The C_i-H_i defect pair in Co (Fm3̄m) (108-site supercell, C–H distance 2.54 Å, 2 shared host neighbors, C coordinated by 6 Co and H by 6 Co) was studied in DFT (r2SCAN), where its local magnetic moment on C equals 0.15 μB and its local magnetic moment on H equals 0.02 μB.